First-principles data

compound; space group; functional; remark; bulk over shear modulus; longitudinal sound speed [km/s]; transverse sound speed [km/s]; mean sound speed [km/s]; Debye temperature [K]; minimum lattice thermal conductivity [W/(m K)]
GeLuNi; Pnma, no. 62; r²SCAN; metallic, and in good metals electrons carry most of the heat; 1.78; 4.62; 2.62; 2.91; 340; 0.84